| compound | system | functional | remark | isotropic ⁶⁹Ga hyperfine coupling a [MHz] | axial ⁶⁹Ga hyperfine coupling b (A∥ = a + 2b) [MHz] |
|---|---|---|---|---|---|
| wurtzite GaN | P_N-N_i pair, charge 0, spin 1/2, about Cs symmetry, nucleus: Ga with 3 N at 1.92 to 1.93 Å and 1 P at 2.17 Å, 2.17 Å from the atom with the most spin | HSE06 hybrid DFT | the isotropic part lacks core polarization | -60.8 | -3.95 |